Computed values

HISS gives missing O atom near the interface of amorphous Al$_2$O$_3$ with amorphous In$_3$GaZn$_2$O$_8$ (with the Fermi level at the a-In$_3$GaZn$_2$O$_8$ VBM and O$_2$ molecules as reference state, 0.1 Å into a-In$_3$GaZn$_2$O$_8$ from interface 1, bonds to 1 aluminum, 1 gallium and 1 indium) (remark: one site in one model; not checked against measurements) a formation energy (charge +1) of 1.53 eV and a formation energy (charge 0) of 4.41 eV.
DD-PBE0 gives F on O's site in amorphous In-Ga oxide (In:Ga = 1:1) (at an O site originally bonded to Ga at 1.82 Å, Ga at 2.01 Å, In at 2.16 Å, In at 2.20 Å, Fermi level at the conduction band minimum, against ½F2 and ½O2) (remark: a learned potential made the glass; not checked against measurements; one site in one model) a formation energy (charge +1) of -0.49 eV and a formation energy (charge -1) of 0.80 eV.
HISS gives an N vacancy near the interface of Si3N4 on Si(001) (0.1 Å into the Si from interface 1, at a site bonded to 3 Si, Fermi level at the VBM of Si, against N2 molecules) (remark: one site in one model; not checked against measurements) a formation energy (charge +1) of 3.39 eV, a formation energy (charge 0) of 3.93 eV and a formation energy (charge -1) of 5.10 eV.
r²SCAN+rVV10//rev-vdW-DF2 predicts that adsorbed CH$_2$N(CH$_2$)NH$_2$ on Ir(111) (remark: the same calculation in rev-vdW-DF2 missed its lab check) has a formation energy (against CH4(g), NH3(g) and H2(g)) of 2.01 eV.